Calculated properties

- AlNi (Pm-3m), step along [011] on the Al-terminated (100) surface, unreconstructed, one layer high, from the vicinal (6 -1 1) surface with terraces 12.2 Å wide, lowest-energy edge termination in PBEsol at midway chemical potentials, whose least coordinated atom is Al with 7 neighbours, with 1 fewer Al atom per period than the crystal and its terraces would have, for the Ni atom with 12 neighbours within 2.98 Å: GGA-PBEsol atomic shift from the bulk-truncated position perpendicular to the vicinal plane (positive toward the vacuum) 0.02 angstrom, average relative bond-length change Δd/d_bulk -0.7 %, εd − EF (occupied states only) -2.31 eV